Simulation summary

interstitial H near the interface of GeO2 on Ge(111), 1.5 Å into the amorphous GeO2 from interface 1, bonded to 1 O at charge +1, bonded to 1 O at charge -1 by HSE (remark: one site in one model; shallow levels aren't counted; the H stays a proton, with its electrons on the stack's own atoms) -> energetically favored charge state with E_F at the VBM of germanium 1 e, stable defect charge at the n-type limit of the Ge gap (E_F = E_CBM) -1 e